| Compound | Space group | Functional | net spin moment [Bohr magnetons per atom] |
|---|---|---|---|
| V₃Br₈ | #166 | r2SCAN+U+rVV10 | 0.64 |
| Ni₃Co₃W₂ | #155 | r2SCAN | 0.00 |